First-principles data

r²SCAN predicts that cubic HoTl3 (Pm-3m, cubic) has a density of states within about 0.2 eV of the Fermi level of 1.739 states/eV per atom, a mean Fermi velocity of 2.397 10⁵ m/s, a spin polarisation near the Fermi level of -73.54 % and a largest spin moment on one atom of 3.742 μB.